Relaxed structures from a DFT study of these cases:
- bulk wurtzite ZnO; stress-free
- bulk CsCl-type IrAl; stress-free
- a shorted capacitor of wurtzite ZnO (0001) between IrAl(110) electrodes; 8 cation planes thick, CsCl-type IrAl strained to fit the film, abrupt single-domain model

They can include metastable forms, forms that only their symmetry keeps from distorting, and reference structures, such as a clean host or a free molecule. Many lattices were held, and may come from another functional. Learned potentials proposed many of the starting structures, and made any amorphous part.

A periodic stack of film and electrode (20 Al, 20 Ir, 40 O and 40 Zn atoms), relaxed in r2SCAN+rVV10 with its third lattice vector free:
120
Lattice="0 5.5898 0 -8.0682 2.7949 0 0.1174 -1.2849 32.5469" pbc="T T T"
Zn -4.758 2.569 0.433
O -6.394 5.6 1.82
O -3.112 5.597 1.821
O -7.95 2.797 1.889
O -1.554 2.795 1.889
O -4.754 2.762 2.296
Zn -1.514 0.928 2.518
Zn -7.991 6.52 2.518
Zn -6.419 3.789 2.611
Zn -3.086 3.784 2.609
Zn -4.753 6.382 2.603
O -1.522 0.92 4.494
O -7.974 6.511 4.495
O -6.39 3.735 4.571
O -3.105 3.732 4.57
O -4.747 6.464 4.56
Zn -4.747 2.776 5.104
Zn -7.994 2.773 5.169
Zn -1.5 2.77 5.169
Zn -6.38 5.593 5.206
Zn -3.113 5.588 5.205
O -7.986 2.78 7.138
O -4.75 2.782 7.096
O -1.515 2.779 7.137
O -6.368 5.59 7.164
O -3.131 5.587 7.162
Zn -6.356 3.711 7.749
Zn -3.144 3.709 7.75
Zn -1.518 0.924 7.796
Zn -7.983 6.513 7.794
Zn -4.748 6.526 7.777
O -6.358 3.719 9.721
O -3.142 3.72 9.721
O -4.751 6.514 9.747
O -1.531 0.921 9.76
O -7.974 6.509 9.76
Zn -7.967 2.796 10.361
Zn -4.749 2.79 10.37
Zn -1.536 2.794 10.368
Zn -6.355 5.57 10.386
Zn -3.148 5.57 10.389
O -7.963 2.8 12.325
O -4.749 2.786 12.333
O -1.546 2.795 12.333
O -6.357 5.562 12.362
O -3.152 5.563 12.364
Zn -1.522 0.923 12.933
Zn -7.988 6.52 12.923
Zn -6.35 3.693 13.011
Zn -3.153 3.699 13.021
Zn -4.756 6.53 12.989
O -1.521 0.929 14.893
O -7.993 6.526 14.879
O -6.341 3.664 14.988
O -3.167 3.684 14.999
O -4.76 6.566 14.965
Zn -6.388 5.574 15.462
Zn -3.135 5.592 15.495
Zn 0.056 -0.022 15.581
Zn -1.496 2.775 15.566
Zn -4.751 2.787 15.754
O -6.392 5.541 17.398
O -3.172 5.597 17.439
O -0.047 0.001 17.531
O -1.385 2.805 17.512
O -4.725 2.767 17.861
Zn -2.851 3.849 18.247
Zn -4.816 6.308 18.179
Zn -1.658 0.994 18.294
Zn -6.606 3.797 18.276
Zn -7.846 6.565 18.291
Al -4.651 2.688 19.803
Al -0.635 -0.24 20.639
Ir -2.659 1.196 20.716
Al -0.561 2.539 20.652
Al -4.627 5.338 20.741
Ir -6.605 6.773 20.667
Ir -6.613 3.916 20.806
Ir -2.649 3.911 20.787
Al -6.642 2.538 22.847
Al -6.64 5.374 22.828
Al -2.62 5.366 22.827
Al -2.618 2.548 22.862
Ir -4.631 1.174 22.971
Ir -0.589 1.162 22.978
Ir -4.634 3.951 23.007
Ir -0.601 3.958 22.961
Ir -2.608 1.157 25.084
Ir -6.657 3.962 25.088
Ir -2.603 3.962 25.086
Al -4.631 5.357 25.123
Ir -6.655 6.749 25.082
Al -0.595 -0.236 25.169
Al -4.631 2.559 25.154
Al -0.599 2.56 25.168
Ir -4.631 3.969 27.243
Ir -4.633 1.154 27.254
Ir -0.595 1.163 27.318
Al -6.641 2.558 27.251
Al -2.621 2.557 27.25
Ir -0.6 3.957 27.32
Al -6.65 5.359 27.323
Al -2.613 5.359 27.323
Ir -6.566 3.9 29.348
Ir -6.593 1.229 29.356
Ir -2.679 1.229 29.354
Ir -2.707 3.899 29.35
Al -0.748 -0.246 29.972
Al -0.452 2.546 29.974
Al -4.636 5.348 30.085
Al -4.636 2.543 30.594
O -1.181 -0.325 31.828
O -0.031 2.473 31.832
O -5.951 2.395 32.008
O -3.325 2.394 32.01
O -4.637 5.232 31.95
Zn -6.394 4.304 32.336
Zn -2.883 4.301 32.339
Zn -7.661 1.505 32.469
Zn -1.617 1.501 32.47
